{"compound": "clean (0001)-oriented α-Al2O3 surface", "system": "surface Al atom (bonded to 5 O; 1.5 Å below the adsorbate-free surface's top heavy atom) beside intact adsorbed MoF6, coverage 0.73 per nm²", "method": "HSE06 ΔSCF on r²SCAN+rVV10 geometries", "remark": "its lab check passed, but had no case like this; partly dissociated, with a bond stretched by over 18%; its calibration, in a metal, may not carry over; at best metastable, as a reacted form is lower; a bond of the surface opens", "Al 2p3/2 core-level binding energy (CLBE, from the surface's pre-adsorption vacuum level, aligned to one measured peak) [eV]": 78.82}